Simulation summary

We ran r²SCAN+rVV10 on the reaction N-SiH2(NEt2)* + NH2 → N-SiH(NH2)(NEt2)* + H (ligand's substitution by a radical; following N-H* + SiH2(NEt2)2 → N-SiH2(NEt2)* + HNEt2; the grafted Si is bonded to one NH of the surface) on β-Si3N4(0001) with 6.0 NH2 and 6.0 NH per nm² (1.50 nm² cell) (remark: an electron probably moves on adsorption; the surface has already gained unpaired spins) and found that its zero-point correction to the activation barrier (from the adsorbed state) is -0.07 eV and its zero-point correction to the adsorption energy before reaction is 0.17 eV.

When an O atom (bonded to 3 Ga at 1.83 to 1.88 Å) in amorphous InGaZnO_x (In/Ga/Zn molar ratio 3/2/1) (quenched sample no. 8, free of defects) is calculated with DFT-r2SCAN (remark: such values missed their lab check; a learned potential made the glass), the quadrupole coupling C_Q of ¹⁷O is 5.71 MHz and the field-gradient asymmetry η is 0.24.

We ran r²SCAN on HSE06 geometries on Mg on Hf's site next to Ta on Hf's site in HfZrO4 [Pc] (polar orthorhombic phase, Hf and Zr in alternate (001) planes, charge -2, spin 1/2, about C1 symmetry, nucleus: O with 1 Ta at 2.01 Å and 2 Zr at 2.07 to 2.15 Å, 2.01 Å from the atom with the most spin) and found that its net spin on the atom (in its Voronoi cell) is 0.020 electrons.

When HF2⁻-induced splitting of SiF3-OSi(OH)F2 (SiO2 model cluster) at its Si–O bond under aqueous conditions (3 additional explicit water molecules, 1 M etchant, associative mechanism) is calculated with PBE0-D3(BJ)/SMD//B3LYP-D4 (remark: this method missed its lab check; the change with temperature is unreliable), the log10 of the Eyring rate per bond in s⁻¹ (80 °C, 1 mol/L of etchant) is 8.2.